HSE06+D3(BJ) run on Ti2SiSbTe2 (space group P-4m2, No. 115), lattice fixed to that of Ti2SiAsTe2 finished: K_0 = 81 GPa
optB88-vdW run on PbCdAs2 (space group I-42d, No. 122) finished: K_0 = 41 GPa
SevenNet-l3i5 (machine-learned potential) run on Al2Co2RuFeTi2 (space group P-4m2, No. 115) finished: K_0 = 210 GPa
PET-OMat-S (machine-learned potential) run on AgZr3Hf3Sb2 (space group P-62m, No. 189) finished: K_0 = 114 GPa
MACE-MPA-0 (machine-learned potential) run on CuCoTi2 (space group P4/mmm, No. 123) finished: K_0 = 132 GPa
r²SCAN run on KGaSiS4 (space group I-4) finished: K_0 = 29 GPa
SevenNet-l3i5 (machine-learned potential) run on AlPt (space group R-3m, No. 166), lattice fixed to that of PtCu finished: K_0 = 268 GPa
PET-OMAD-S (machine-learned potential) run on Mg8Cd2Se3STe6 (space group Pm, No. 6) finished: K_0 = 40 GPa
PET-OMat-S (machine-learned potential) run on PtHf2Si2 (space group C2/m, No. 12), lattice fixed to that of Hf2NiSi2 finished: K_0 = 234 GPa
r²SCAN run on Al2MgP2 (space group P6_3/mmc, No. 194) finished: K_0 = 78 GPa
GGA-PBEsol run on In3Ag2Au4 (space group C2/m, No. 12) finished: K_0 = 95 GPa
GGA-PBEsol run on Al6FeGe2 (space group P-62m, No. 189) finished: K_0 = 94 GPa
GGA-PBEsol run on PtK2C6N6 (space group P-31m, No. 162) finished: K_0 = 16 GPa
MACE-MPA-0 (machine-learned potential) run on Ca4CoSe5 (space group R-3m) finished: K_0 = 47 GPa
GGA-PBEsol run on Cr2Ta5 (space group C2/m, No. 12), lattice fixed to that of Ta5Mo2 finished: K_0 = 170 GPa
PET-OMAD-S (machine-learned potential) run on MoW2Si5C8 (space group R3m, No. 160) finished: K_0 = 219 GPa